Calculated properties

r²SCAN and r²SCAN+rVV10 predicts that MgBe2Te3 in Cc, #9 (remark: signs depend on the cell's orientation) has a Pockels coefficient (r42) of -0.19 pm/V, a Pockels coefficient (r53) of 0.07 pm/V, a Pockels coefficient (r31) of -0.06 pm/V and a Pockels coefficient (r33) of -0.01 pm/V.
r²SCAN gives lithium sodalite (Li4Al3Si3O12Cl) (remark: signs depend on the cell's orientation) a Pockels coefficient (r41) of -0.12 pm/V.
r²SCAN predicts that SrSi6N8 in Imm2, #44 (remark: signs depend on the cell's orientation) has a Pockels coefficient (r51) of 0.13 pm/V.
r²SCAN gives Ti3Pd4Sb4 in I-42m, #121 (remark: signs depend on the cell's orientation) a Pockels coefficient (r63) of -0.04 pm/V and a Pockels coefficient (r41) of 0.02 pm/V.
r²SCAN gives ordered Ga0.25Al0.75N in P-43m, #215 (remark: signs depend on the cell's orientation) a Pockels coefficient (r41) of 0.48 pm/V.
r²SCAN gives ordered BeSe0.5S0.5 in I-42d, #122 (remark: signs depend on the cell's orientation) a Pockels coefficient (r63) of -0.29 pm/V and a Pockels coefficient (r41) of -0.29 pm/V.
r²SCAN predicts that CuAl3As2Se2 in P-4m2 (remark: signs depend on the cell's orientation) has a Pockels coefficient (r51) of -0.60 pm/V and a Pockels coefficient (r13) of -0.32 pm/V.
r²SCAN gives GaAlO3 in R32, #155 (remark: signs depend on the cell's orientation) a Pockels coefficient (r11) of 0.14 pm/V.